Computed values

1. Na2HfSnTe4 in P2/m: r2SCAN+rVV10 E_f -0.9 eV per atom
2. intermetallic AuGa5 in C2/m: DFT-r2SCAN mean atomic volume 18 Å3/atom